Calculated properties

* α-cristobalite SiO2(101) surface with 4.9 single silanol groups per nm², C atom (in a molecule with no bond to the surface; bonded to O and 2 C; one of 4 alike) of intact adsorbed Pd(acac)2, coverage 0.61 per nm²: r2SCAN on r2SCAN+rVV10 geometries ground-state partial charge on C from Bader analysis 0.67 e, Bader charge of C with the core hole (hole charge included) -0.37 e, core-hole-induced increase in the adsorbate's Bader electron count (overestimates CT) 0.08
* clean (111) surface of rhodium, C atom (in C8H13Pt; bonded to 3 H and Pt; C-Pt 2.05 Å) of the adsorbed product of the step Pt(MeCp)Me3 → Pt(MeCp)Me2* + Me*, coverage 1.01 per nm²: r2SCAN on r2SCAN+rVV10 geometries (remark: the product may have lower forms; a charge-transfer final state, so the main line may lie higher) Bader charge of C with the core hole (hole charge included) -1.02 e, core-hole-induced increase in the adsorbate's Bader electron count (overestimates CT) 0.85
* bare β-Ga2O3(010), C atom (bonded to 2 O and C, and to O of the surface) of intact adsorbed acetic acid, coverage 0.73 per nm²: r2SCAN on r2SCAN+rVV10 geometries (remark: the surface is metastable, as it has a lower form; at best metastable, as a reacted form is lower; a bond of the surface opens) ground-state partial charge on C from Bader analysis 1.55 e, Bader charge of C with the core hole (hole charge included) 0.41 e, core-hole-induced increase in the adsorbate's Bader electron count (overestimates CT) 0.66
* bare Cu2O (111) substrate, C atom (in C2H5Zn; bonded to 2 H, C and Zn) of reacted ZnEt2 (split into C2H5Zn (on Cu and O) and C2H5O (with O from the slab, with no bond to the surface)), coverage 0.81 per nm²: r2SCAN on r2SCAN+rVV10 geometries (remark: another termination may be more stable; the surface is metastable, as it has a lower form; includes a rearrangement of the slab; other products may be lower) ground-state partial charge on C from Bader analysis -0.22 e, Bader charge of C with the core hole (hole charge included) -1.10 e, core-hole-induced increase in the adsorbate's Bader electron count (overestimates CT) 0.26
* clean (111) surface of palladium, C atom (in CO; bonded to O, and to 3 Pd of the surface) of reacted W(CO)6 (split into C5O5W (on Pd) and CO (on Pd)), coverage 0.95 per nm²: r2SCAN on r2SCAN+rVV10 geometries (remark: other products may be lower) ground-state partial charge on C from Bader analysis 0.89 e, Bader charge of C with the core hole (hole charge included) 0.19 e, core-hole-induced increase in the adsorbate's Bader electron count (overestimates CT) 1.16
* 4H-carborundum, O interstitial defect neighboring Ti incorporated on the Si sublattice (O_i–Ti_Si), 4H polytype, charge -2, on the Si site with 4 C at 1.88 to 1.89 Å: r2SCAN meta-GGA 3-atom average of the C net atomic charge (Bader) at 2.0 Å from the defect center -2.51 e, 3-atom average of the Si net atomic charge (Bader) at 2.3 Å from the defect center 2.80 e, 2-atom average of the C net atomic charge (Bader) at 2.9 Å from the defect center -2.70 e, partial charge q from Bader analysis of one C atom 3.0 Å away from the defect center, the lower in signed value of 2 types there -2.70 e, partial charge q from Bader analysis of one C atom 3.0 Å away from the defect center, the higher in signed value of 2 types there -2.63 e, 2-atom average of the Si net atomic charge (Bader) at 3.3 Å from the defect center 2.74 e
* monoclinic HfO2(001) after fluorination, with 7.6 F atoms/nm² in bridge sites, C atom (bonded to 3 H and C; one of 2 alike) of intact adsorbed Ru(EtCp)2, coverage 0.95 per nm²: r2SCAN on r2SCAN+rVV10 geometries (remark: one of several forms of this termination; the surface is metastable, as it has a lower form) ground-state partial charge on C from Bader analysis 0.08 e, Bader charge of C with the core hole (hole charge included) -1.07 e, core-hole-induced increase in the adsorbate's Bader electron count (overestimates CT) 0.06, range of initial-state C 1s core-level shifts among like atoms (max − min) 0.18 eV
* OH/H-terminated Si(100)-(2×1) (one of each per dimer, all OH on the same side of the dimer row), C atom (in a molecule with no bond to the surface; bonded to H, O and C) of intact adsorbed benzaldehyde, coverage 0.85 per nm²: r2SCAN on r2SCAN+rVV10 geometries (remark: the surface is metastable, as it has a lower form; at best metastable, as a reacted form is lower; less sure, as electrons probably drifted into a level that the hole pulls down; a charge-transfer final state, so the main line may lie higher) Bader charge of C with the core hole (hole charge included) -0.23 e, core-hole-induced increase in the adsorbate's Bader electron count (overestimates CT) 0.63